BaSeO (Cc, no. 9)
functional: MACE-MPA-0 (machine-learned potential)
remark: doubtful: it relaxed to a cell whose proportions differ from the given one's by over 8%; without LO-TO splitting
highest phonon wavenumber at q = 0 (without LO–TO splitting): 464 cm-1

Pb2SnSe3 (P-3m1, no. 164), under 3 GPa
functional: PBE
frequency of the lowest Γ-point optical mode (negative values denote imaginary frequencies): 41.97 cm-1

SrCo2As2 (I4/mmm), +6.75% shear strain between [001] and [110]
functional: PBE
net magnetization: 0.18 μB per atom

Li3Ag3PAs (P3m1, no. 156), under 20 GPa
functional: PBEsol
cell volume per atom: 13.1 Å³ per atom

Ti2NbVO8 (Cmm2, no. 35), under 3 GPa
functional: r2SCAN
electronic DOS in a window of about ±0.4 eV centered on the Fermi energy: 0.315 states/eV per atom
spin polarisation of the electronic states near the Fermi level: 85.43 %
largest on-site spin moment: 1.567 Bohr magnetons

Sr3HfZr2O9 (P4/mmm, no. 123)
functional: r2SCAN
remark: doubtful
hole effective mass (harmonic mean over directions): 1.267 mₑ

RuCo2Ni2Si10 (R-3m, no. 166), (0001)-plane biaxial strain: -2%
functional: PBEsol
cell volume per atom: 12.7 Å³ per atom

Al3NPAs (P3m1, no. 156)
functional: PBEsol
formation energy: -0.48 eV per atom

AlB3N2As2 (Pmm2, no. 25)
functional: rev-vdW-DF2
formation energy: -0.03 eV per atom

HfZr3Si4 (Pmmn)
functional: PET-OMAD-S (machine-learned potential)
frequency of the lowest Γ-point optical mode (negative values denote imaginary frequencies): -119.4 cm-1

Hf2P2S (P-3m1)
functional: PBE
calculated density: 7.793 g cm⁻³
mean NN distance: 2.598 Å
cell length a: 3.913 Å
c lattice constant: 7.246 Å
average P-site bond length (4 nearest neighbors): 2.570 Å

Ba2SnZrO6 (P4/mmm)
functional: PBEsol
electron effective mass m*: 0.39 mₑ